DFT results

Crystal & Space group & Case & Theory & Strain energy per atom [meV/atom] & Mean biaxial stress (tension positive) [GPa] \\
\hline
InGaAlN₃ & P3m1, No. 156 & -0.8% (0001) biaxial strain & LAK & 1.984 & -2.945 \\
AlN (aluminium nitride) & - & +1% (0001) biaxial strain & PET-OMAD-S (machine-learned potential) & 2.835 & 4.226 \\
GaBP₂ & R3m, No. 160 & +1% (0001) biaxial strain & PET-MAD-S 1.6+D3(BJ) (machine-learned potential) & 2.275 & 2.351 \\
ordered ZnS₀.₅Te₀.₅ & P3m1, No. 156 & -2% (0001) biaxial strain & Stillinger-Weber (force field) & 13.70 & -4.711 \\